{"formula": "Mo2S3Se", "sg": "Pm", "xc": "vdW-DF2", "formation energy [eV per atom]": -0.97}
{"formula": "ScInN2", "sg": "Cm", "xc": "DFT (PBE)", "formation energy [eV per atom]": -0.77}